Ni5Al6 [Immm] was studied in r2SCAN+rVV10, where its volume equals 12.4 Å³ per atom. NaB6C [Amm2] (+3% equibiaxial strain in (001)) was studied in HSE, where its longest distance from B to its first shell of neighbours equals 1.952 Å and its strain normal to the (001) plane equals -0.731 %. KScNb2O6 [I-42m] was studied in LDA, where its volume equals 11.7 Å³ per atom. Within LDA, MnRuRhGe [F-43m] (-3% biaxial strain in the (001) plane) is found to have a density of states within about 0.2 eV of the Fermi level of 0.755 states/eV per atom, a mean Fermi velocity of 2.189 10⁵ m/s, a spin polarisation near the Fermi level of 54.42 %, a largest spin moment on one atom of 3.058 μB, a magnetocrystalline anisotropy (positive for an easy axis) of 0.121 meV/atom and a magnetocrystalline anisotropy per volume (positive for an easy axis) of 1.524 MJ/m³. CaBF5 [Pmn21] was studied in WC, where its volume equals 10.6 Å³ per atom. Within SevenNet-l3i5 (machine-learned potential), Sc6O [P-31m] (-2.4% biaxial strain in the (0001) plane) is found to have a volume of 19.9 Å³ per atom. Within GGA-PBEsol, CuPt4Ni3 [I4/mmm] is found to have a bulk modulus of 243 GPa. Al5N3As2 [Cm] was studied in r²SCAN, where its density equals 3.781 g/cm³, its mean distance to the nearest neighbour equals 2.013 Å, its lattice constant a equals 11.28 Å, its lattice constant b equals 3.448 Å, its lattice constant c equals 8.554 Å and its β of the conventional cell equals 120.4 °. Hf4Pt3Au [Pm] was studied in LDA, where its density of states within about 0.2 eV of the Fermi level equals 0.517 states/eV per atom. Within r²SCAN, Ti3Sn [Pm-3m] is found to have a volume of 17.9 Å³ per atom. Within PET-OMat-S (machine-learned potential), Au5AgSb [P4/mmm] (-3% biaxial strain in the (100) plane) is found to have a volume of 19.9 Å³ per atom. Within LDA, LiPbCoH6 [P3m1] (remark: doubtful) is found to have a hole mass (harmonic mean over directions) of 2.196 m_e. Within HSE06+D3, C12H14N2O2Se4 [P21/c] is found to have a mean distance from the Se site to its first shell of neighbours of 1.843 Å. Within HSE06+D3, carbonyl sulfide [R3m] (at a pressure of 2 GPa) is found to have a change in volume of -19.36 %. Sc2FeAl4Ge2 [I4/mmm] was studied in GGA-PBEsol (remark: without LO-TO splitting), where its top optical phonon equals 399 cm⁻¹. HfZrV2Se8 [P2/m] was studied in rev-vdW-DF2, where its energy of formation equals -0.98 eV per atom.